{"compound": "Ca2Co3Au", "space_group": "R-3m", "method": "HSE06", "atomic volume [Å3/atom]": 19}
{"compound": "Al₄As₄InP", "space_group": "R3m, no. 160", "system": "under uniaxial strain of -0.75% in the [0001] direction", "method": "SevenNet-l3i5 (machine-learned potential)", "atomic volume [Å3/atom]": 24}